Q: What does HSE06 hybrid DFT give for Ga3PdPt2Mg3 (P-62m)?
A: The mean density of states in a window of roughly ±0.2 eV centred on EF is 0.315 states/eV per atom.